Computed values

SiMe2(NMe2)2 adsorbed on a free sheet of graphene, coverage 0.77 per nm², intact / r2SCAN+rVV10 (remark: not checked against measurements) / adsorption energy E_ads (negative = exothermic): -0.53 eV
wurtzite InN (P63mc), Zn on In's site, charge -1 / r2SCAN meta-GGA / on-site force constant of Zn along the softest direction: 7.8 eV/Å² / Zn self-force constant in the principal direction of intermediate stiffness: 7.8 eV/Å² / on-site IFC of Zn (stiffest axis): 8.1 eV/Å²
initially bare wurtzite ZnO(10-10) slab with 4.5 adsorbed HF per nm², reaction HF(g) → HF(surface, split or whole), 1.34 nm² cell / r2SCAN+rVV10 (remark: not checked against measurements; a rebuilt layer, which a real surface needn't reach) / mean energy of reaction for building up this coverage from zero: -1.67 eV / avg. reaction energy, initial coverage 3.0 nm⁻², final coverage as stated: -1.55 eV
Pt_2/Si(100)-p(2×2), clean, asymmetric dimers, lowest form found, including any reaction with the surface / rev-vdW-DF2 (remark: the same calculation in r2SCAN+rVV10 missed its lab check; it reacts with the surface, and a lower structure may well be missing; the program warned about an electronic state) / Eb = (E_slab + n E_atom − E_cluster/slab)/n: 5.56 eV
the aqueous cleavage of the Si-O bond of Si(OH)3-OGa(OH)2(H2O) (a cluster model of a silicate of Ga) by water, 3 further explicit waters, in pure water, associative path / r2SCAN-D4/SMD//B3LYP-D4 (remark: this method missed its lab check; includes the metal's uptake of water; the metal may hold too few waters; forms with a further bridge, which can be much lower, were left out) / ΔG(separated reactants → product complex) at 25 °C: -8.4 kJ mol⁻¹
gaseous RhCl(CO)2, name: dicarbonylchlororhodium / ωB97M-V without VV10//ωB97X-D3(BJ) / dipole moment: 3.25 D
PH₃ on unpassivated, bare Cu(111), coverage 1.14 per nm², intact / rev-vdW-DF2 / shortest bond from adsorbate P to surface Cu: 2.25 angstrom
gaseous AlFCl2⁻, doublet, anion of: dichlorofluoroaluminium / ωB97X-D3(BJ) / vibrational wavenumber in the harmonic approximation (mode 1 out of 6, lowest first): 130 cm⁻¹ / vibrational wavenumber in the harmonic approximation (mode 2 out of 6, lowest first): 174 cm⁻¹ / vibrational wavenumber in the harmonic approximation (mode 3 out of 6, lowest first): 232 cm⁻¹ / vibrational wavenumber in the harmonic approximation (mode 4 out of 6, lowest first): 400 cm⁻¹ / vibrational wavenumber in the harmonic approximation (mode 5 out of 6, lowest first): 447 cm⁻¹ / vibrational wavenumber in the harmonic approximation (mode 6 out of 6, lowest first): 728 cm⁻¹
CH₃C(CH₂)(CH₃)NH₂ adsorbed on the Mo(110) surface / rev-vdW-DF2 / shortest C–Mo bond length between adsorbate and surface: 2.29 angstrom / shortest H–Mo bond length between adsorbate and surface: 2.06 angstrom / shortest N–Mo bond length between adsorbate and surface: 2.27 angstrom / d(C–H) in the adsorbate: 1.15 angstrom / longest carbon-carbon bond length in the adsorbate: 1.55 angstrom / d(C–N) in the adsorbate: 1.51 angstrom
gaseous HfCl2(NMe2), name: dichloro(dimethylamido)hafnium / binary-encounter-Bethe (BEB) theory on Hartree-Fock orbitals with an ωB97M-V threshold (remark: not checked against measurements; Hartree-Fock's electronic state may differ from DFT's) / 8 eV total electron ionisation (EI) cross-section: 0.184 Å² / 10 eV total electron ionisation (EI) cross-section: 0.543 Å² / 12 eV total electron ionisation (EI) cross-section: 1.05 Å² / 15 eV total electron ionisation (EI) cross-section: 2.86 Å² / 20 eV total electron ionisation (EI) cross-section: 6.94 Å² / 30 eV total electron ionisation (EI) cross-section: 12.5 Å²
coherent interface of Cu(111) with two sheets of h-BN, matched at 1:1 surface cells, rotated by 0°, BN strained by 0.7% and 0.7% / r2SCAN+rVV10 (remark: an idealized interface) / shortest Cu-B distance across the interface: 3.44 angstrom / shortest Cu-N distance across the interface: 3.13 angstrom
amorphous InGaZnO4 of low density (5.53 g/cm³), Ga atom (bonded to 4 O; 3.17 Å from the defect) at an O vacancy holding two H (charge 0; as two H on metals; the missing O was bonded to 2 In and 1 Zn; nearest metals In at 2.0 Å, Zn at 2.1 Å, In at 2.1 Å, Zn at 3.6 Å and Zn at 3.6 Å) / LAK on r2SCAN geometries (remark: such values missed their lab check; a learned potential made the glass) / NQCC C_Q for Ga-71: 19.2 MHz
gas-phase protolysis IrCp(CO)2 + N2H4 → Ir(NH2NH)(CO)2 + CpH / ωB97M-V//ωB97X-D3(BJ) (remark: this method missed its lab check on activation energies) / ΔH‡ (298 K, singlet path, vs. separated reactants): 116.1 kJ mol⁻¹
gas-phase ion-pair formation e⁻ + Sn(SMe)4 → Sn(SMe)3⁺ + SMe⁻ + e⁻ / B2GP-PLYP-D3(BJ)//ωB97X-D3(BJ) (remark: not checked against measurements) / thermochemical onset at 0 K: 7.58 eV
single Ru adatom on a pseudomorphic two-layer Pt film on Ru(0001) / r2SCAN+rVV10 (remark: this method missed its lab check on metal adatoms; the adatom is metastable, as it's lower once it enters or rearranges the surface; the added element's arrangement is assumed) / energy change on adsorbing an isolated atom on the surface (negative if bound): -4.547 eV
gas-phase reaction Co(CF3)(CO)4 → Co(CF3)(CO)3 + CO / a collision-limit estimate on r2SCAN-D4//PBE0-D3(BJ) (remark: not checked against measurements; a ground state's spin is unsure) / upper limit of log10 k∞ (k∞ in s⁻¹) at 200 °C: 1.4 / upper limit of log10 k∞ (k∞ in s⁻¹) at 300 °C: 4.5 / upper limit of log10 k∞ (k∞ in s⁻¹) at 400 °C: 6.6
MgCl₂(10-14), reaction Mg* + Cl* + Hacnac(g) → Mg(acnac)* + HCl(g) (acnac = 4-iminopent-2-en-2-olate) at a top Mg atom (originally bonded to 5 Cl), 1.56 nm² cell / ωB97M-V//r2SCAN+rVV10 (remark: not checked against measurements) / reaction energy for uptake of the ligand: -0.02 eV
fragmentation of Ta(CH₃CH(CH₂)CH₃)(CH₃)₃Cl into Ta(CH₃)₃Cl and CH₃CH(CH₂)CH₃ (all adsorbed) on the aluminum-terminated (110) facet of Al₃Ta / r2SCAN+rVV10//rev-vdW-DF2 (remark: this method puts whole depositions too far uphill) / reaction energy relative to isolated adsorbed species, without coadsorbate interactions: -1.07 eV
the 180° domain wall on (010) in polar orthorhombic (Pca21) ZrO2, with the tetragonal pattern reversed and the polar layers in register, which is locally Pbca, strained across the polar axis by 0% along a and +3% along b / LDA on r2SCAN+rVV10 geometries (remark: not checked against measurements) / wall energy: -3.4 mJ/m² / barrier per unit wall area for the whole wall to advance one step, oxygen through the cation plane: 221.4 mJ/m²
gas-phase dissociative attachment (e + HfF(OH)₃ → OH⁻ + HfF(OH)₂) / r2SCAN-D4//ωB97X-D3(BJ) (remark: not checked against measurements) / thermochemical onset at 0 K: 3.94 eV
gaseous W(CF3)Cl5⁻, doublet, anion of: pentachloro(trifluoromethyl)tungsten / ωB97X-D3(BJ) / W partial atomic charge (Hirshfeld): 0.42 e / total Hirshfeld charge of the CF₃ fragment: -0.38 e / least positive Hirshfeld partial charge among the chlorine atoms: -0.28 e / maximum Hirshfeld partial charge among the Cl atoms: -0.15 e / integrated spin density on the W atom (Hirshfeld partitioning): 0.78 / Hirshfeld spin population on the CF3 ligand: 0.02
F_O in a-Ga₂O₃, Fermi level at the conduction band minimum, against ½F2 and ½O2 / DD-PBE0 (remark: a learned potential made the glass; not checked against measurements) / site-to-site standard deviation of the formation energy in charge state +1: 0.40 eV / site-to-site standard deviation of the formation energy in charge state -1: 0.35 eV
one Sb atom on free-standing single-layer 1T-PtSe₂ with one Pt atom removed, where it lands from below / r2SCAN+rVV10 / Sb Bader charge: 0.66 e / Hirshfeld atomic spin moment, Sb: 0.09 μ_B / net spin moment: 1 μ_B / closest Sb–Pt distance: 2.62 angstrom / closest Sb–Se distance: 2.71 angstrom
hexagonal GaN, H interstitial paired with a substitutional As impurity at the N site, charge +1, Cs symmetry, local vibrational mode: the 2nd highest of 4, a bend or wag of H across its bond to N / RPBE at r2SCAN's lattice / harmonic mode frequency ω (72-site supercell, Brillouin zone sampled at one point): 1219 cm⁻¹
Pt(111) without adsorbates, one impact of a neutral 14.3 eV Xe atom, incident at 45° from the normal, on a line that passes 1.30 Å from Pt at the top and 0.93 Å from Pt at the top, slab at 0 K / r2SCAN molecular dynamics (remark: not checked against measurements; one trajectory, not a mean) / number of target bonds broken and not re-formed: 0.00
the gas-phase abstraction SiH3N(CH3)2 + H → SiH3N(CH2)(CH3) + H2 / transition-state theory with Eckart tunneling on CCSD(T)//ωB97X-D3(BJ) (remark: this method's rates of abstraction were about tenfold off measurements) / common logarithm of the high-pressure limiting rate coefficient in cm³ molecule⁻¹ s⁻¹ at 100 °C: -13.2 / common logarithm of the high-pressure limiting rate coefficient in cm³ molecule⁻¹ s⁻¹ at 200 °C: -12.6 / common logarithm of the high-pressure limiting rate coefficient in cm³ molecule⁻¹ s⁻¹ at 300 °C: -12.2 / common logarithm of the high-pressure limiting rate coefficient in cm³ molecule⁻¹ s⁻¹ at 400 °C: -11.9
hydroxylated α-Al₂O₃(0001) with 15.3 bridging OH/nm², reaction O-H* + InMe3 → O-InMe2* + CH4 (first ligand exchange), 1.37 nm² cell / transition-state theory on rev-vdW-DF2//r2SCAN+rVV10 (remark: r2SCAN+rVV10 missed its lab check on barriers) / log10 of the reaction rate per free site in s⁻¹ from the gas at 1 Torr and 100 °C: 0.1 / log10 of the reaction rate per free site in s⁻¹ from the gas at 1 Torr and 200 °C: -0.2 / log10 of the reaction rate per free site in s⁻¹ from the gas at 1 Torr and 300 °C: -0.3 / log10 of the reaction rate per free site in s⁻¹ from the gas at 1 Torr and 400 °C: -0.3 / log k (base 10, s⁻¹) referenced to the adsorbed state, T = 100 °C: 0.8 / log k (base 10, s⁻¹) referenced to the adsorbed state, T = 200 °C: 3.3
La3HfSb5 (P63/mcm), r2SCAN structure / r2SCAN meta-GGA (remark: without dispersion, so weakly bound layers or chains may lie too far apart) / resistivity–mean free path product for transport along a, constant-λ approximation: 77.4 ×10⁻¹⁶ Ω m² / (ρ₀λ)_c, constant mean free path: 20.3 ×10⁻¹⁶ Ω m² / ρλ product (constant mean free path, from the direction-averaged conductivity): 39.9 ×10⁻¹⁶ Ω m²
gaseous FeCpCl, name: chloro(cyclopentadienyl)iron / r2SCAN-D4//ωB97X-D3(BJ) (remark: not checked against measurements) / ionisation energy (vertical): 8.16 eV / vertical EA: 1.19 eV / adiabatic electron affinity Eea: 1.23 eV / first VDE of the corresponding monoanion: 1.28 eV
gas-phase reaction Hf(SiH3)(NMe2)3 → Hf(SiH3)(NMe2)2 + NMe2 / CCSD(T)//PBE0-D3(BJ) (remark: not checked against measurements) / BDE at 298 K: 431.3 kJ mol⁻¹
ferroelectric orthorhombic HfO₂, vacancy on the O sublattice paired with a substitutional C impurity at the O site, charge -1, spin 1/2, on the O site with 3 Hf at a mean 2.10 Å and the O site with 4 Hf at a mean 2.18 Å, about C1 symmetry, nucleus: Hf with 6 O at 2.09 to 2.29 Å and 1 C at 2.13 Å, 6.33 Å from the atom with the most spin / HSE06 hybrid DFT (remark: this charge is never the stable one; the electron may be partly the host's own) / net spin within the atom's Voronoi cell: 0.019 electrons / s-orbital spin population in the atom's PAW sphere: 0.001 electrons / atomic p spin population ρp (PAW sphere): 0.001 electrons / atomic d spin population ρd (PAW sphere): 0.016 electrons
NO adsorbed on the Co(0001) surface / optB88-vdW//rev-vdW-DF2 (remark: the same calculation in rev-vdW-DF2 missed its lab check) / E_ads (negative if bound): -2.60 eV / formation energy relative to NH₃(g), H₂O(g) and H₂(g): 1.49 eV